Relaxed structures from a DFT study of N on O's site next to Y on Ge's site in GeO2 (P3121)

They can include metastable forms and reference structures, such as a clean host or a free molecule. Learned potentials proposed many of the starting structures, and made any amorphous part.

A periodic cell (Ge41NO83Y, net moment 2 μB), relaxed in HSE06:
126
Lattice="-2.533 4.3873 -11.3955 12.6649 -4.3873 0 -10.1319 -8.7745 0" pbc="T T T"
Ge -3.738 -6.469 -11.368
Ge 1.393 -6.288 -11.382
Ge 3.946 -1.995 -11.352
Ge 1.366 2.398 -11.39
O 0.87 -4.72 -10.886
O -6.835 -0.474 -10.854
O 8.234 -0.499 -10.888
O -1.77 -0.381 -10.915
O -4.292 -4.914 -10.826
O -9.394 -4.843 -10.839
O 3.342 -0.456 -10.808
O -3.968 -7.621 -10.084
O -6.26 -3.079 -10.068
O 3.791 -3.14 -10.05
O -1.202 -2.955 -10.053
O -3.809 1.319 -10.053
O 1.269 1.309 -10.039
O 1.338 -7.375 -9.947
Ge -0.231 -4.311 -9.558
Ge -5.262 -4.376 -9.488
Ge 4.826 -4.42 -9.495
Ge 7.121 -0.205 -9.541
Ge 2.306 0.019 -9.491
Ge -2.74 0.053 -9.535
Ge -10.225 -4.289 -9.433
O -1.145 -5.678 -9.158
O 6.112 -1.562 -9.099
O -3.722 -1.254 -8.953
O 1.285 -1.276 -8.967
O 3.808 -5.72 -8.941
O -6.332 -5.625 -8.92
O -11.459 -5.36 -8.78
Y -0.439 -7.41 -8.245
O -4.25 -3.893 -8.154
O 0.76 -3.89 -8.171
O -1.71 0.602 -8.241
O -2.088 -8.689 -8.139
O 5.772 -4.033 -8.082
O -9.16 -3.899 -8.128
O 3.245 0.513 -8.113
Ge -6.264 -6.732 -7.582
Ge 6.377 -2.465 -7.62
Ge -3.622 -2.366 -7.615
Ge 1.387 -2.379 -7.619
Ge -1.197 2.117 -7.582
Ge 4.044 -6.729 -7.533
O 8.007 -2.72 -7.057
O -6.951 -2.575 -7.103
O -1.986 -2.621 -7.09
O 3.022 -2.618 -7.079
O 0.44 1.884 -7.061
O -4.644 -7.016 -7.034
O 1.007 -7.221 -6.818
N -1.98 -6.432 -6.423
O 5.535 -1.773 -6.258
O -7.147 -6.111 -6.214
O -4.468 -1.755 -6.217
O 0.52 -1.731 -6.247
O 10.511 -1.746 -6.238
O 3.342 -6.071 -6.078
Ge -8.778 -6.355 -5.674
Ge -3.712 -6.443 -5.689
Ge 6.552 -6.361 -5.697
Ge -1.108 -2.012 -5.713
Ge 3.907 -2.025 -5.703
Ge 8.88 -2.045 -5.711
Ge 1.696 -6.377 -5.528
O -1.749 -0.493 -5.16
O -1.827 -9.282 -5.143
O 3.293 -9.228 -5.078
O -4.236 -4.878 -5.141
O 0.951 -4.844 -5.116
O 5.979 -4.831 -5.106
O 3.307 -0.494 -5.137
O -8.869 -7.5 -4.363
O -1.187 -3.156 -4.403
O -6.264 -3.104 -4.376
O 3.835 -3.147 -4.371
O -3.806 -7.499 -4.309
O 8.873 -3.125 -4.344
O 1.529 -7.328 -4.065
Ge -2.784 -8.802 -3.773
Ge -5.266 -4.403 -3.809
Ge -0.125 -4.406 -3.823
Ge 4.884 -4.418 -3.815
Ge 9.918 -4.407 -3.813
Ge 2.295 -0.011 -3.809
Ge 2.392 -8.77 -3.658
O -6.305 -5.689 -3.266
O -1.167 -5.725 -3.346
O 3.892 -5.739 -3.283
O 8.889 -5.695 -3.26
O 1.26 -1.293 -3.253
O 1.317 -10.039 -3.156
O 6.302 -1.301 -3.235
O 10.932 -3.938 -2.472
O -6.858 -8.304 -2.448
O -1.767 -8.308 -2.449
O -4.303 -3.937 -2.435
O 0.754 -3.908 -2.402
O 5.784 -3.923 -2.405
O 3.453 -8.375 -2.333
Ge 1.365 -11.192 -1.85
Ge -6.219 -6.782 -1.91
Ge -1.139 -6.767 -1.943
Ge 3.968 -6.773 -1.881
Ge -3.696 -2.398 -1.906
Ge 1.347 -2.361 -1.879
Ge 6.413 -2.396 -1.885
O -4.59 -7.03 -1.362
O -2.053 -2.657 -1.4
O 8.057 -2.618 -1.387
O 0.474 -7.005 -1.347
O 5.602 -6.964 -1.339
O 2.987 -2.579 -1.349
O 2.988 -11.424 -1.248
O -2.063 -6.099 -0.621
O 3.02 -6.065 -0.602
O 0.436 -10.638 -0.496
O -4.599 -10.526 -0.521
O -7.098 -6.18 -0.527
O 8.106 -6.148 -0.531
O 0.442 -1.724 -0.529
Ge -3.673 -6.378 -0.029
Ge 1.391 -6.304 -0.043
Ge -1.205 -1.997 -0.032

A periodic cell (Ge41NO83Y, charge -1, net moment 1 μB), relaxed in HSE06:
126
Lattice="-2.533 4.3873 -11.3955 12.6649 -4.3873 0 -10.1319 -8.7745 0" pbc="T T T"
Ge -3.634 -6.387 -11.393
Ge 1.376 2.355 -11.386
O -9.372 -4.882 -10.887
O 0.889 -4.822 -10.92
O 3.239 -0.481 -10.862
O 8.361 -0.497 -10.903
O -4.251 -4.866 -10.824
O -6.824 -0.48 -10.811
O -1.745 -0.483 -10.81
O 1.306 -7.514 -10.162
O -6.277 -3.1 -10.059
O -1.227 -3.142 -10.078
O -3.681 -7.464 -10.029
O 3.815 -3.097 -10.043
O -3.768 1.282 -10.041
O 1.22 1.253 -10.045
Ge -0.144 -4.404 -9.585
Ge -10.312 -4.362 -9.508
Ge -5.299 -4.421 -9.497
Ge 4.822 -4.398 -9.474
Ge -2.751 -0.008 -9.47
Ge 2.268 -0.02 -9.491
Ge 7.426 -0.023 -9.513
O -1.09 -5.79 -9.113
O -6.349 -5.706 -9.006
O 1.266 -1.341 -8.955
O -1.23 3.135 -8.95
O 3.763 -5.643 -8.901
O -3.767 -1.309 -8.932
O 6.38 -1.277 -8.933
O -9.198 -3.931 -8.251
O -1.603 -8.397 -8.219
O 0.755 -3.957 -8.156
O 3.26 0.445 -8.152
O -4.335 -3.929 -8.118
O 5.833 -3.904 -8.141
O -1.775 0.496 -8.122
Ge -0.682 -6.961 -7.877
Ge -6.154 -6.812 -7.645
Ge -3.762 -2.384 -7.556
Ge 1.371 -2.426 -7.597
Ge 6.44 -2.378 -7.583
Ge -1.157 2.038 -7.598
O 1.012 -7.196 -7.511
Ge 3.835 -6.763 -7.544
O -4.53 -6.984 -7.196
O 0.467 1.764 -7.06
O -2.136 -2.695 -7.004
O 2.997 -2.664 -7.036
O -7.166 -2.565 -7.039
O 8.067 -2.624 -7.027
O 0.458 -10.5 -6.253
O -7.09 -6.174 -6.297
O 0.439 -1.801 -6.268
O -4.665 -1.677 -6.251
N -0.98 -6.334 -6.169
O 2.945 -6.216 -6.168
O 5.522 -1.748 -6.247
Ge 1.175 -6.436 -5.852
Ge -8.713 -6.376 -5.74
Ge 6.371 -6.322 -5.678
Y -3.303 -6.187 -5.7
Ge -1.178 -2.059 -5.692
Ge 3.896 -1.998 -5.696
Ge 8.969 -1.987 -5.675
O 3.335 -9.227 -5.206
O 5.778 -4.763 -5.17
O 3.258 -0.461 -5.205
O -1.799 -9.256 -5.102
O 0.984 -4.827 -5.097
O -4.255 -4.463 -5.055
O -1.764 -0.522 -5.14
O 1.136 -7.582 -4.507
O -8.837 -7.457 -4.372
O -1.221 -3.191 -4.374
O 6.225 -7.326 -4.258
O 8.913 -3.105 -4.34
O 3.825 -3.015 -4.283
O -3.713 -7.491 -4.142
Ge 2.272 -8.743 -3.91
Ge -0.127 -4.436 -3.824
Ge 4.816 -4.351 -3.778
Ge 9.928 -4.398 -3.789
Ge -5.336 -4.213 -3.77
Ge 2.322 0.031 -3.823
Ge -2.762 -8.814 -3.688
O 1.303 -10.077 -3.332
O -1.205 -5.712 -3.287
O -6.293 -5.608 -3.303
O 8.896 -5.67 -3.217
O 3.77 -5.621 -3.233
O 6.403 -1.4 -3.199
O 1.303 -1.261 -3.247
O -6.781 -8.264 -2.505
O 3.223 -8.248 -2.526
O 10.943 -3.912 -2.459
O -1.677 -8.387 -2.368
O 5.836 -3.984 -2.406
O 0.763 -3.909 -2.421
O -4.468 -3.833 -2.292
Ge 1.408 -11.131 -1.958
Ge -6.155 -6.726 -1.982
Ge -1.146 -6.798 -1.912
Ge 3.889 -6.76 -1.928
Ge 1.401 -2.378 -1.913
Ge 6.466 -2.469 -1.838
Ge -3.721 -2.345 -1.834
O 3.048 -11.352 -1.429
O -4.555 -7 -1.365
O 0.498 -6.974 -1.375
O 5.511 -7.032 -1.355
O 3.031 -2.633 -1.374
O -2.082 -2.651 -1.342
O 8.102 -2.695 -1.298
O 0.508 -10.504 -0.601
O -7.056 -6.142 -0.601
O -2.044 -6.126 -0.572
O 0.489 -1.779 -0.553
O 3.02 -6.159 -0.536
O 8.047 -6.063 -0.497
O 5.56 -1.831 -0.495
Ge 3.978 -10.767 -0.08
Ge -3.671 -6.381 -0.003
Ge 1.386 -6.389 -0.002
Ge 6.409 -6.391 -0.003
Ge -1.14 -2.032 -0.015

A periodic cell (Ge41NO83Y, charge -1, net moment 1 μB), relaxed in HSE06:
126
Lattice="-2.533 4.3873 -11.3955 12.6649 -4.3873 0 -10.1319 -8.7745 0" pbc="T T T"
Ge -3.647 -6.396 -11.372
Ge -1.141 -2.012 -11.388
Ge 3.887 -1.976 -11.386
Ge -3.67 2.378 -11.373
O -9.377 -4.884 -10.889
O 0.901 -4.794 -10.924
O 3.201 -0.471 -10.863
O -4.286 -4.875 -10.817
O -1.759 -0.496 -10.813
O 8.434 -0.463 -10.827
O -6.756 -0.432 -10.835
O 1.363 -7.446 -10.07
O -6.275 -3.064 -10.056
O -1.212 -3.14 -10.062
O 1.114 1.223 -10.113
O -3.654 -7.457 -10.004
O 3.844 -3.083 -10.04
O -3.771 1.279 -10.025
Ge -0.132 -4.411 -9.574
Ge -10.314 -4.373 -9.51
Ge -5.326 -4.409 -9.494
Ge 4.89 -4.362 -9.498
Ge -2.759 -0.019 -9.467
Ge 2.156 -0.043 -9.539
Ge 7.491 0.031 -9.437
O -1.034 -5.824 -9.149
O -6.438 -5.66 -9.036
O 3.882 -5.672 -8.961
O 1.195 -1.384 -8.992
O -3.786 -1.314 -8.932
O 6.439 -1.254 -8.916
O -1.239 3.141 -8.944
O 0.796 -3.979 -8.16
O -9.252 -3.93 -8.201
O 3.084 0.455 -8.173
O -1.586 -8.318 -8.124
O -4.362 -3.934 -8.106
O 5.862 -3.88 -8.139
O -1.779 0.495 -8.123
Ge -6.269 -6.827 -7.725
Ge -0.882 -6.765 -7.668
Ge 3.994 -6.785 -7.622
Ge -3.764 -2.39 -7.553
Ge 1.361 -2.432 -7.606
Ge 6.466 -2.352 -7.57
Ge -1.172 2.039 -7.594
O -4.655 -7.084 -7.313
O 0.782 -7.113 -7.182
O -7.042 -2.623 -7.059
O 2.999 -2.63 -7.06
O 0.459 1.778 -7.065
O -2.123 -2.656 -7.04
O 8.081 -2.619 -6.992
O -7.104 -6.18 -6.31
N -1.565 -5.858 -6.295
O 0.443 -1.819 -6.264
O 0.475 -10.502 -6.23
O 3.156 -6.171 -6.224
O -4.628 -1.658 -6.228
O 5.524 -1.737 -6.242
Ge -8.721 -6.388 -5.736
Ge 1.497 -6.413 -5.75
Ge 6.412 -6.319 -5.661
Y -3.674 -6.224 -5.678
Ge -1.182 -2.073 -5.698
Ge 3.896 -1.996 -5.703
Ge 8.984 -1.97 -5.649
O 3.362 -9.233 -5.178
O 5.774 -4.76 -5.204
O 3.263 -0.466 -5.186
O -1.778 -9.24 -5.07
O 0.983 -4.869 -5.125
O -4.401 -4.371 -5.052
O -1.748 -0.532 -5.127
O -8.841 -7.463 -4.365
O 1.327 -7.502 -4.393
O -1.217 -3.188 -4.368
O 8.943 -3.091 -4.314
O 3.811 -3.047 -4.314
O 6.167 -7.248 -4.199
O -3.801 -7.564 -4.084
Ge -0.168 -4.485 -3.875
Ge 2.357 -8.779 -3.831
Ge 4.817 -4.371 -3.799
Ge 9.946 -4.399 -3.781
Ge 2.312 0.02 -3.812
Ge -2.776 -8.837 -3.668
Ge -5.403 -4.145 -3.706
O 1.343 -10.084 -3.292
O -1.181 -5.793 -3.32
O -6.311 -5.588 -3.276
O 1.269 -1.259 -3.258
O 8.896 -5.659 -3.21
O 3.767 -5.645 -3.25
O 6.428 -1.461 -3.205
O -6.795 -8.258 -2.495
O 3.32 -8.294 -2.461
O 0.737 -3.94 -2.476
O 5.821 -4.019 -2.413
O 10.952 -3.924 -2.438
O -1.689 -8.415 -2.346
O -4.491 -3.794 -2.251
Ge -6.165 -6.723 -1.966
Ge 1.355 -2.408 -1.95
Ge 1.411 -11.149 -1.916
Ge -1.126 -6.833 -1.912
Ge 3.912 -6.753 -1.913
Ge 6.458 -2.508 -1.831
Ge -3.724 -2.307 -1.809
O 3.04 -11.387 -1.36
O -4.561 -6.982 -1.355
O 0.513 -7.012 -1.361
O 3.002 -2.62 -1.434
O 5.534 -7.011 -1.343
O 8.079 -2.736 -1.253
O -2.09 -2.608 -1.308
O 0.48 -10.484 -0.605
O -7.056 -6.142 -0.582
O -2.025 -6.128 -0.59
O 0.488 -1.814 -0.558
O 3.018 -6.136 -0.545
O 8.051 -6.006 -0.477
O 5.522 -1.859 -0.511
Ge 3.983 -10.752 -0.039
Ge -3.651 -6.359 -0.014
Ge 3.862 -2.042 -0.035

A periodic cell (Ge41NO83Y, charge -2), relaxed in HSE06:
126
Lattice="-2.533 4.3873 -11.3955 12.6649 -4.3873 0 -10.1319 -8.7745 0" pbc="T T T"
Ge -6.191 -1.995 -11.393
Ge -1.116 -2.034 -11.384
Ge -3.68 2.431 -11.317
Ge 1.32 2.493 -11.271
O 0.955 -4.761 -11.035
O 3.282 -0.475 -10.862
O -9.477 -4.799 -10.76
O -4.243 -4.836 -10.846
O -6.833 -0.482 -10.826
O -1.684 -0.512 -10.778
O 8.373 -0.456 -10.702
O 1.291 -7.484 -10.407
O -3.827 -7.485 -10.125
O -1.183 -3.201 -10.09
O -6.261 -3.077 -10.035
O 3.823 -3.093 -10.048
O -3.745 1.245 -10.041
O 1.267 1.273 -10.022
Ge -0.068 -4.471 -9.653
Ge -5.296 -4.424 -9.513
Ge 4.817 -4.405 -9.481
Ge -2.729 -0.045 -9.469
Ge 2.314 0.008 -9.492
Ge -10.572 -4.285 -9.361
Ge 7.303 0.061 -9.424
O -0.922 -5.917 -9.238
O -1.14 2.858 -9.105
O -6.336 -5.708 -9.018
O -3.749 -1.365 -8.98
O 1.3 -1.312 -8.965
O 3.753 -5.642 -8.926
O 6.283 -1.251 -8.911
O -9.184 -3.942 -8.297
O 0.846 -3.973 -8.248
O -1.933 -8.14 -8.053
O -4.321 -3.956 -8.133
O 5.831 -3.908 -8.149
O -1.803 0.391 -8.065
O 3.311 0.45 -8.147
O 0.98 -7.987 -8.009
Ge -0.485 -7.099 -7.973
Ge -6.124 -6.792 -7.639
Ge 3.729 -6.783 -7.579
Ge -3.745 -2.413 -7.583
Ge 1.397 -2.442 -7.647
Ge 6.415 -2.374 -7.585
Ge -1.146 1.956 -7.634
O -4.499 -6.956 -7.212
O 3.018 -2.667 -7.057
O 8.062 -2.588 -7.08
O -2.127 -2.707 -7.003
O 0.466 1.693 -7.035
O -7.32 -2.523 -6.927
N -0.597 -6.308 -6.379
O 2.627 -6.15 -6.4
O -7.096 -6.144 -6.324
O 0.458 -1.868 -6.294
O 10.604 -1.79 -6.287
O -4.695 -1.677 -6.332
O 5.527 -1.793 -6.207
Y -2.963 -6.282 -5.931
Ge -8.714 -6.37 -5.764
Ge 6.38 -6.345 -5.665
Ge -1.159 -2.07 -5.702
Ge 3.884 -2.017 -5.692
Ge 8.986 -2.024 -5.708
Ge 1.036 -6.265 -5.641
O 3.31 -9.225 -5.234
O -3.962 -4.575 -5.164
O -1.726 -0.52 -5.158
O 3.242 -0.484 -5.207
O -1.752 -9.312 -5.079
O 5.855 -4.789 -5.078
O 1.101 -4.735 -4.749
O 1.202 -7.497 -4.385
O -8.8 -7.428 -4.373
O 8.888 -3.173 -4.4
O -3.541 -7.416 -4.272
O -6.245 -3.068 -4.333
O -1.222 -3.12 -4.318
O 3.804 -3.055 -4.296
Ge 2.279 -8.745 -3.91
Ge -5.079 -4.321 -3.914
Ge 9.937 -4.421 -3.819
Ge 2.332 0.044 -3.819
Ge -2.731 -8.788 -3.713
Ge 4.824 -4.35 -3.747
Ge -0.144 -4.31 -3.639
O -6.073 -5.692 -3.453
O 1.245 -10.05 -3.376
O 3.834 -5.691 -3.27
O -1.184 -5.667 -3.243
O 8.919 -5.703 -3.246
O 6.324 -1.286 -3.193
O 1.304 -1.226 -3.211
O -6.738 -8.261 -2.525
O 3.278 -8.305 -2.536
O 10.916 -3.9 -2.476
O -1.669 -8.372 -2.367
O -4.305 -3.899 -2.381
O 5.759 -3.89 -2.354
O 0.623 -3.763 -2.184
Ge -6.071 -6.719 -2.062
Ge 1.385 -11.109 -2.006
Ge -1.136 -6.789 -1.897
Ge 3.912 -6.806 -1.934
Ge -3.684 -2.374 -1.859
Ge 6.369 -2.35 -1.821
Ge 1.372 -2.243 -1.792
O 3.055 -11.253 -1.588
O -4.508 -7.034 -1.367
O 0.506 -6.979 -1.357
O 5.543 -7.026 -1.373
O 8.032 -2.594 -1.365
O -2.057 -2.556 -1.284
O 2.995 -2.536 -1.277
O -7.027 -6.012 -0.788
O 0.479 -10.52 -0.636
O 3.034 -6.17 -0.568
O -2.028 -6.119 -0.552
O -4.631 -10.481 -0.463
O 8.057 -6.108 -0.535
O 0.441 -1.563 -0.492
Ge 4.022 -10.708 -0.24
Ge -1.142 -10.755 -0.05
Ge 6.424 -6.392 -0.009

A periodic cell (Ge41NO83Y, net moment 2 μB), relaxed in DD-r2SCAN (33.9% exact exchange):
126
Lattice="-2.4979 4.3265 -11.2657 12.4895 -4.3265 0 -9.9916 -8.653 0" pbc="T T T"
Ge 1.37 -6.195 -11.258
Ge 1.347 2.364 -11.262
Ge -3.69 -6.368 -11.241
Ge 3.876 -1.967 -11.222
O 0.815 -4.659 -10.757
O -1.768 -0.381 -10.789
O -9.263 -4.767 -10.728
O -4.258 -4.833 -10.711
O -6.766 -0.454 -10.734
O 8.13 -0.46 -10.714
O 3.263 -0.447 -10.69
O -3.946 -7.505 -9.968
O 3.7 -3.097 -9.932
O -6.198 -3.023 -9.945
O -1.229 -2.933 -9.926
O -3.781 1.311 -9.93
O 1.223 1.297 -9.915
O 1.318 -7.274 -9.845
Ge 4.722 -4.368 -9.385
Ge -5.221 -4.32 -9.379
Ge -0.278 -4.285 -9.434
Ge 6.973 -0.199 -9.413
Ge -2.735 0.045 -9.425
Ge 2.238 0.007 -9.379
Ge -10.083 -4.23 -9.33
O -1.175 -5.654 -9.055
O 5.996 -1.57 -9.011
O -3.7 -1.256 -8.854
O 1.235 -1.285 -8.867
O 3.729 -5.668 -8.84
O -6.273 -5.567 -8.829
O -11.313 -5.291 -8.688
Y -0.441 -7.387 -8.162
O -4.214 -3.861 -8.054
O 0.711 -3.87 -8.065
O -1.712 0.58 -8.142
O -2.139 -8.597 -7.993
O 5.66 -3.998 -7.981
O -9.026 -3.875 -8.029
O 3.178 0.482 -8.015
Ge -6.183 -6.658 -7.498
Ge -3.579 -2.353 -7.527
Ge 1.353 -2.377 -7.532
Ge 6.278 -2.449 -7.536
Ge -1.186 2.077 -7.499
Ge 3.987 -6.657 -7.44
O -4.57 -6.915 -6.974
O 7.891 -2.703 -6.98
O -1.953 -2.587 -7.016
O 2.978 -2.598 -7.008
O -6.844 -2.545 -7.023
O 0.434 1.853 -6.983
O 1.042 -7.103 -6.794
N -1.918 -6.349 -6.315
O 0.518 -1.719 -6.165
O 5.455 -1.748 -6.188
O 10.354 -1.706 -6.177
O -7.04 -6.035 -6.136
O -4.396 -1.734 -6.135
O 3.313 -5.987 -5.993
Ge -3.657 -6.351 -5.633
Ge -8.659 -6.256 -5.608
Ge 6.461 -6.264 -5.628
Ge -1.099 -1.976 -5.644
Ge 3.841 -1.993 -5.642
Ge 8.741 -2.01 -5.649
Ge 1.668 -6.272 -5.48
O -1.828 -9.145 -5.086
O -4.187 -4.803 -5.093
O 0.916 -4.764 -5.067
O -1.741 -0.473 -5.103
O 3.23 -0.482 -5.087
O 3.228 -9.083 -5.032
O 5.877 -4.753 -5.049
O -8.769 -7.382 -4.303
O -3.786 -7.392 -4.263
O -6.189 -3.052 -4.317
O -1.196 -3.103 -4.342
O 3.756 -3.097 -4.318
O 8.729 -3.072 -4.29
O 1.457 -7.228 -4.044
Ge -0.151 -4.352 -3.779
Ge 4.783 -4.367 -3.771
Ge 9.75 -4.352 -3.768
Ge -5.208 -4.349 -3.769
Ge 2.231 -0.017 -3.763
Ge -2.785 -8.687 -3.728
Ge 2.316 -8.651 -3.63
O -1.173 -5.668 -3.316
O 3.803 -5.678 -3.244
O -6.232 -5.63 -3.242
O 8.738 -5.637 -3.232
O 1.214 -1.294 -3.215
O 6.186 -1.311 -3.203
O 1.272 -9.928 -3.143
O -6.785 -8.209 -2.413
O -1.776 -8.212 -2.411
O -4.252 -3.906 -2.402
O 0.72 -3.876 -2.366
O 5.682 -3.899 -2.37
O 10.751 -3.907 -2.429
O 3.36 -8.276 -2.306
Ge -6.137 -6.704 -1.893
Ge -1.13 -6.694 -1.92
Ge 3.899 -6.701 -1.855
Ge -3.654 -2.38 -1.881
Ge 6.323 -2.392 -1.865
Ge 1.319 -2.348 -1.851
Ge 1.339 -11.053 -1.835
O -4.521 -6.937 -1.354
O -2.023 -2.592 -1.377
O 7.956 -2.593 -1.381
O 0.471 -6.92 -1.338
O 5.522 -6.884 -1.332
O 2.949 -2.553 -1.34
O 2.951 -11.269 -1.249
O -2.029 -6.015 -0.606
O 2.979 -6.001 -0.573
O 0.432 -10.484 -0.492
O -6.997 -6.082 -0.527
O 7.988 -6.065 -0.52
O 0.443 -1.703 -0.506
O 5.469 -1.748 -0.506
Ge -3.629 -6.278 -0.028
Ge 1.361 -6.228 -0.031
Ge -1.193 -1.942 -0.015

A periodic cell (Ge41NO83Y, charge -1, net moment 1 μB), relaxed in DD-r2SCAN (33.9% exact exchange):
126
Lattice="-2.4979 4.3265 -11.2657 12.4895 -4.3265 0 -9.9916 -8.653 0" pbc="T T T"
Ge -3.588 -6.286 -11.253
Ge -1.126 -1.979 -11.257
Ge -6.089 -1.935 -11.264
Ge 3.835 -1.939 -11.257
Ge -3.611 2.361 -11.236
O -9.253 -4.801 -10.77
O 0.871 -4.717 -10.803
O 3.137 -0.453 -10.751
O -4.235 -4.788 -10.698
O -1.747 -0.48 -10.691
O -6.668 -0.411 -10.708
O 8.311 -0.439 -10.699
O 1.342 -7.325 -9.952
O 1.082 1.22 -9.993
O -3.618 -7.339 -9.9
O -1.217 -3.092 -9.941
O -6.199 -3.012 -9.92
O 3.778 -3.027 -9.918
O -3.732 1.272 -9.901
Ge -0.156 -4.358 -9.462
Ge -5.266 -4.355 -9.378
Ge -10.186 -4.312 -9.401
Ge 4.805 -4.302 -9.384
Ge 2.094 -0.053 -9.438
Ge -2.74 -0.023 -9.354
Ge 7.361 0.035 -9.326
O -1.047 -5.759 -9.039
O -6.35 -5.615 -8.938
O 3.819 -5.613 -8.863
O 1.155 -1.392 -8.903
O -3.747 -1.318 -8.834
O 6.331 -1.252 -8.823
O -1.238 3.086 -8.847
O -9.129 -3.897 -8.1
O 0.766 -3.948 -8.056
O 3.018 0.414 -8.077
O -1.582 -8.221 -8.018
O -4.314 -3.903 -7.994
O 5.769 -3.841 -8.033
O -1.768 0.476 -8.019
Ge -6.172 -6.775 -7.645
Ge -0.871 -6.691 -7.575
Ge 3.947 -6.709 -7.532
Ge -3.715 -2.371 -7.457
Ge 1.342 -2.417 -7.52
Ge 6.378 -2.329 -7.48
Ge -1.155 2.003 -7.504
O -4.567 -7.044 -7.259
O 0.785 -7.011 -7.111
O -6.928 -2.593 -6.975
O -2.085 -2.621 -6.958
O 2.968 -2.6 -6.989
O 0.468 1.759 -6.992
O 7.983 -2.571 -6.917
O 0.48 -10.342 -6.152
O -6.973 -6.113 -6.236
N -1.53 -5.787 -6.201
O 0.449 -1.79 -6.189
O 5.457 -1.712 -6.161
O -4.555 -1.614 -6.152
O 3.127 -6.086 -6.148
Ge -8.583 -6.287 -5.676
Ge 1.48 -6.308 -5.688
Ge 6.326 -6.213 -5.59
Y -3.651 -6.117 -5.623
Ge -1.162 -2.026 -5.63
Ge 3.84 -1.957 -5.639
Ge 8.859 -1.912 -5.582
O 3.321 -9.086 -5.132
O 0.968 -4.781 -5.069
O 5.676 -4.674 -5.148
O -1.736 -0.502 -5.073
O 3.197 -0.446 -5.137
O -1.781 -9.08 -5.019
O -4.363 -4.257 -5.01
O 1.295 -7.389 -4.347
O -8.726 -7.338 -4.309
O -1.208 -3.127 -4.308
O 3.735 -2.99 -4.258
O 8.807 -3.019 -4.255
O 6.063 -7.12 -4.135
O -3.808 -7.442 -4.02
Ge 2.312 -8.659 -3.798
Ge -0.182 -4.425 -3.831
Ge 4.723 -4.308 -3.754
Ge 2.261 0.022 -3.766
Ge 9.787 -4.329 -3.738
Ge -5.348 -4.074 -3.659
Ge -2.779 -8.704 -3.631
O 1.319 -9.962 -3.272
O -1.179 -5.724 -3.281
O -6.223 -5.521 -3.251
O 3.692 -5.578 -3.214
O 8.757 -5.589 -3.18
O 6.313 -1.452 -3.181
O 1.236 -1.252 -3.221
O -6.708 -8.157 -2.461
O 3.264 -8.196 -2.433
O 5.729 -3.979 -2.383
O 0.716 -3.903 -2.437
O 10.785 -3.881 -2.401
O -1.698 -8.307 -2.318
O -4.427 -3.755 -2.224
Ge 1.401 -11.003 -1.899
Ge -1.11 -6.751 -1.886
Ge 3.859 -6.674 -1.891
Ge -6.062 -6.642 -1.95
Ge 1.34 -2.388 -1.925
Ge 6.373 -2.485 -1.815
Ge -3.663 -2.284 -1.788
O 3.017 -11.23 -1.355
O 0.517 -6.924 -1.353
O 2.977 -2.586 -1.426
O -4.478 -6.889 -1.332
O 5.469 -6.921 -1.334
O 7.987 -2.686 -1.261
O -2.043 -2.564 -1.296
O 0.494 -10.327 -0.598
O -6.939 -6.045 -0.581
O -1.977 -6.048 -0.563
O 2.987 -6.057 -0.529
O 7.951 -5.924 -0.467
O 0.501 -1.79 -0.537
O 5.462 -1.836 -0.5
Ge 3.94 -10.589 -0.043
Ge 3.814 -2.001 -0.036
